Computed values

crystal; space group; system; functional; VBM depth below vacuum [eV]
Ge2STe(11-20) slab; R3m, rhombohedral; thickness t = 4.0 Å; DFT-LDA; 4.98